When CuNiO$_{2}$ (space group I4$_{1}$22) (+3% biaxial strain in the (100) plane) is calculated with DFT-LDA, the calculated band gap is 0.00 eV. When CuNiO2 (phase not stated) is measured, the band gap is 2.4 eV (sol-gel film, grain size 115 nm).
We ran PBEsol0 on HgZn5Se2Te4 (space group P3m1) and found that its calculated band gap is 1.34 eV.